HSE06 run on C (Fd-3m), Al on C's site next to As on C's site, in its lowest form at each charge (remark: the pair may not be bound) finished: transition level above valence band (+1/0) = 1.12 eV, pressure coefficient of the transition level's height above the valence band (+1/0) = 9 meV/GPa, pressure coefficient of the transition level's depth below the conduction band (+1/0) = -4 meV/GPa
HSE06 run on β-Si3N4, B_{i} center (remark: a lower state may be missing; the guest may have taken a host atom's site; the host's gap may be too narrow; this method missed its lab check) finished: transition level above valence band (+2/+1) = 1.66 eV, transition level below conduction band (+2/+1) = 4.11 eV, transition level above valence band (0/-3) = 4.09 eV, transition level below conduction band (0/-3) = 1.68 eV
r2SCAN run on Si, Fe_{i} center, minimum-energy configuration at every charge state finished: transition level above valence band (+1/0) = 0.14 eV, pressure coefficient of the transition level's height above the valence band (+1/0) = -22 meV/GPa, pressure coefficient of the transition level's depth below the conduction band (+1/0) = 4 meV/GPa; vs experimental value: Si (Fd-3m): defect level above the valence band = 0.4 eV (single crystal, for Fe, interstitial, donor)
r2SCAN+rVV10 run on Cd on W's site in free-standing monolayer 2H-WSe2 (remark: such values missed their lab check) finished: transition level above valence band (-1/-2) = 1.97 eV, transition level below conduction band (-1/-2) = -0.26 eV, transition level relative to the vacuum level (-1/-2) = -3.38 eV
r2SCAN with HSE06 band edges + a polaron self-interaction correction run on 3C-SiC (F-43m, cubic), Mg_{Si} center (remark: may be too deep) finished: transition level above valence band (-1/-2) = 1.38 eV, transition level below conduction band (-1/-2) = 0.84 eV
r2SCAN+rVV10 run on W-site Fe in free-standing 2H-WS2 single layer (remark: such values missed their lab check) finished: transition level above valence band (+1/0) = 0.27 eV, transition level below conduction band (+1/0) = 1.70 eV, transition level relative to the vacuum level (+1/0) = -5.68 eV, transition level above valence band (0/-1) = 1.32 eV, transition level below conduction band (0/-1) = 0.65 eV, transition level relative to the vacuum level (0/-1) = -4.63 eV
DD-RSH-CAM run on α-AlF3, As_{F} center (remark: the host's gap may be too wide) finished: transition level above valence band (+4/+2) = 6.72 eV, transition level below conduction band (+4/+2) = 8.80 eV, transition level above valence band (+2/+1) = 7.74 eV, transition level below conduction band (+2/+1) = 7.78 eV, transition level above valence band (+1/0) = 8.65 eV, transition level below conduction band (+1/0) = 6.86 eV
r2SCAN with HSE06 band edges + a hydrogenic model with r2SCAN's band mass run on beta-Ga2O3 (C2/m, monoclinic), Si_{Ga} center, at the 4i position with 4 O nearest neighbours at 1.85 Å on average (remark: the host's gap may be too narrow; this method missed its lab check) finished: transition level above valence band (+1/0) = 4.17 eV, transition level below conduction band (+1/0) = 0.03 eV; vs experimental value: Ga2O3 (β, C2/m): defect level below the conduction band = 30 meV (for Si, shallow donor, temperature-dependent Hall effect), defect level below the conduction band = 30 meV, or 0.03 eV (for Si, donor, Ga site, temperature-dependent Hall effect)
HSE06 run on wurtzite BeO, Vac_{O} center, minimum-energy configuration at every charge state (remark: not checked against measurements) finished: transition level above valence band (+1/0) = 4.04 eV, pressure coefficient of the transition level's height above the valence band (+1/0) = -22 meV/GPa, pressure coefficient of the transition level's depth below the conduction band (+1/0) = 72 meV/GPa
HSE06 run on hexagonal La2O3, Sb_{La} center, minimum-energy configuration at every charge state (remark: not checked against measurements) finished: transition level above valence band (+2/0) = 2.48 eV, pressure coefficient of the transition level's height above the valence band (+2/0) = -6 meV/GPa, pressure coefficient of the transition level's depth below the conduction band (+2/0) = 12 meV/GPa
r2SCAN with HSE06 band edges + a polaron self-interaction correction run on zinc-blende ZnS, Sb_{S} center (remark: may be too deep; the host's gap may be too narrow; this method missed its lab check) finished: transition level above valence band (0/-1) = 1.64 eV, transition level below conduction band (0/-1) = 1.73 eV
rev-vdW-DF2 run on Zr on Mo's site in free-standing monolayer 2H-MoS2 (remark: such values missed their lab check) finished: transition level above valence band (-1/-2) = 1.63 eV, transition level below conduction band (-1/-2) = 0.09 eV, transition level relative to the vacuum level (-1/-2) = -4.53 eV
HSE06 run on rutile GeO2 (P42/mnm, tetragonal), Mo_{Ge} center, minimum-energy configuration at every charge state (remark: not checked against measurements) finished: transition level above valence band (+2/+1) = 0.71 eV, pressure coefficient of the transition level's height above the valence band (+2/+1) = -11 meV/GPa, pressure coefficient of the transition level's depth below the conduction band (+2/+1) = 63 meV/GPa
HSE06 run on h-BN (P63/mmc), Nb on B's site (remark: less sure for a partly filled d or f shell; the host's gap may be too narrow) finished: transition level above valence band (+2/+1) = 1.42 eV, transition level below conduction band (+2/+1) = 4.09 eV, transition level above valence band (+1/0) = 2.80 eV, transition level below conduction band (+1/0) = 2.72 eV, transition level above valence band (0/-1) = 4.47 eV, transition level below conduction band (0/-1) = 1.05 eV
HSE06 run on Mo_Zr in free-standing monolayer 1T-ZrS2 (remark: such values missed their lab check) finished: transition level above valence band (+1/0) = 0.51 eV, transition level below conduction band (+1/0) = 1.55 eV, transition level relative to the vacuum level (+1/0) = -6.60 eV, transition level above valence band (0/-1) = 1.05 eV, transition level below conduction band (0/-1) = 1.01 eV, transition level relative to the vacuum level (0/-1) = -6.06 eV
HSE06 run on zinc-blende GaAs (F-43m), As on Ga's site next to O on As's site, in its lowest form at each charge finished: transition level above valence band (+1/-1) = 1.22 eV, pressure coefficient of the transition level's height above the valence band (+1/-1) = 8 meV/GPa, pressure coefficient of the transition level's depth below the conduction band (+1/-1) = 110 meV/GPa